HSE06 hybrid DFT run on C₁₂H₁₈Co₃N₄O₁₈ (P-1, No. 2) finished: sizes of the largest moments within atomic spheres (Co) = 2.64 μB
r2SCAN+rVV10 run on C₁₃H₁₀BrN₃ (P2₁, No. 4) finished: mean Bader charge (C) = 0.18 e, mean Bader charge (H) = 0.07 e, mean Bader charge (N) = -0.97 e, mean Bader charge (Br) = -0.07 e
r2SCAN meta-GGA run on TlAsF₄ (C2, No. 5) finished: electron density of states mass = 1.4 m_e, effective density of conduction states at 300 K = 4.1e+19 per cm³, distance to the next conduction band = 0.29 eV, hole mass = 3.1 m_e, hole density of states mass = 8.3 m_e, effective density of valence states at 300 K = 6e+20 per cm³
r2SCAN meta-GGA run on Mg2ZnAl2 (P4/mbm) finished: field gradient Vzz (Mg) = 0.90 ×10²¹ V/m², field gradient's asymmetry (Mg) = 0.03, quadrupole coupling size (Mg) = 4.35 MHz, highest NQR line (Mg) = 1.31 MHz, field gradient Vzz (Zn) = 6.42 ×10²¹ V/m², field gradient's asymmetry (Zn) = 0.00
r2SCAN meta-GGA run on Ir₄RhV (Cmmm, No. 65) finished: formation energy = -0.33 eV per atom
r2SCAN meta-GGA run on HfCo4Zn (F-43m) finished: formation energy = -0.18 eV per atom
r2SCAN meta-GGA run on InZrIr₂ (I4/mmm, No. 139) finished: mean interband ε2 from 800 to 2500 nm = 8.7
r2SCAN meta-GGA run on ThRhH6 (R-3m) finished: states at Fermi level with spin-orbit coupling = 0.24 per eV per atom
r2SCAN meta-GGA run on HfCu₂Te₃ (C2/m, No. 12) finished: shear modulus = 26.1 GPa, Young's modulus = 65.9 GPa, Poisson ratio = 0.26, density = 7.60 g/cm³, hydrostatic bulk modulus = 44.7 GPa, universal anisotropy index = 0.37
r2SCAN meta-GGA run on La2Mg4RuIr (Amm2) finished: interband ε2 (3 eV) = 13, interband ε2 (5 eV) = 5.1
r2SCAN meta-GGA run on AuNi₄Er (F-43m, No. 216) finished: interband ε2 (0.5 eV) = 66, interband ε2 (0.75 eV) = 49, interband ε2 (1 eV) = 54, interband ε2 (1.25 eV) = 41, interband ε2 (1.5 eV) = 39, interband ε2 (2 eV) = 24
r2SCAN meta-GGA run on Y3CuAg2 (P4/mmm) finished: colour CIELAB (L*) = 70, colour CIELAB (a*) = 6, colour CIELAB (b*) = 7, colour CIELAB (C*) = 10
r2SCAN meta-GGA run on UEu₂CaN₄ (I4/mmm, No. 139) finished: net magnetic moment = 1.75 μB per atom
r2SCAN meta-GGA run on Al₃Sr₂Ge (Pmm2, No. 25) finished: states at the Fermi level per eV per atom of its element (Sr 4d) = 0.41, states at the Fermi level per eV per atom of its element (Al 3p) = 0.24, states at the Fermi level per eV per atom of its element (Ge 4s) = 0.020, states at the Fermi level per eV per atom of its element (Ge 4p) = 0.14
HSE06 hybrid DFT run on PuSr₂LiO₆ (P2₁/c, No. 14) finished: computed band gap = 3.39 eV
r2SCAN+rVV10 run on Bi₄AgPt₃Ba₂ (P-4m2, No. 115) finished: interband ε2 (3 eV) = 11, interband ε2 (5 eV) = 8.3